3C-silicon carbide, Alᵢ defect, each chemical potential set to the energy per atom of the pure element by rev-vdW-DF2 with HSE06 band edges (remark: a lower state may be missing; an unsure finite-size correction; not checked against measurements) -> formation energy with Fermi level in mid gap 4.67 eV, most stable charge with Fermi level in mid gap 3 e
wurtzite aluminum nitride, Ag_Al defect, each chemical potential set to the energy per atom of the pure element by HSE06 hybrid DFT (remark: not checked against measurements) -> formation energy with Fermi level in mid gap 7.19 eV, most stable charge with Fermi level in mid gap -2 e, formation energy with Fermi level at valence band top (charge +1) 7.64 eV, formation energy with Fermi level at valence band top (charge 0) 8.65 eV, formation energy with Fermi level at valence band top (charge -1) 10.31 eV, formation energy with Fermi level at valence band top (charge -2) 12.79 eV
ferroelectric orthorhombic hafnium dioxide, Mn_Hf defect, each chemical potential set to the energy per atom of the pure element by rev-vdW-DF2 with HSE06 band edges (remark: not checked against measurements) -> formation energy with Fermi level in mid gap 6.13 eV, most stable charge with Fermi level in mid gap -1 e
zincblende Ge₀.₅Si₀.₅, Taᵢ defect, each chemical potential set to the energy per atom of the pure element by rev-vdW-DF2 with HSE06 band edges (remark: a lower state may be missing; not checked against measurements) -> formation energy with Fermi level in mid gap 3.42 eV, most stable charge with Fermi level in mid gap 0.00 e